DFT results

| Crystal | Symmetry | Method | Remark | ω_max(Γ) [cm⁻¹] |
|---|---|---|---|---|
| InH2F | P4/mmm | r²SCAN | without LO-TO splitting | 1685 |